First-principles data

Compound & Case & Method & Remark & Result \\
\hline
freestanding (011)-oriented ZrO$_2$ thin film 8 cation layers thick, cut from the ferroelectric orthorhombic Pca2_1 phase & P ∥ c, Cl⁻(ads) on the P+ face and H⁺(ads) on the P− face, 1 of each per 38 Å² cell & r²SCAN+rVV10 & not checked against measurements & ECoN in cation layer 1 (numbered from the positive face of the polarization) 5.5; ECoN in cation layer 2 (numbered from the positive face of the polarization) 6.5; ECoN in cation layer 3 (numbered from the positive face of the polarization) 6.8; ECoN in cation layer 4 (numbered from the positive face of the polarization) 6.7; ECoN in cation layer 5 (numbered from the positive face of the polarization) 6.7; ECoN in cation layer 6 (numbered from the positive face of the polarization) 6.7 \\
a free-standing (011) film of 6 cation layers cut from monoclinic (P21/c) HfO2 & bare & r²SCAN+rVV10 & not checked against measurements & effective coordination number in cation layer 1 from the surface, averaged over both faces 5.3; effective coordination number in cation layer 2 from the surface, averaged over both faces 6.5; effective coordination number in cation layer 3 from the surface, averaged over both faces 6.8 \\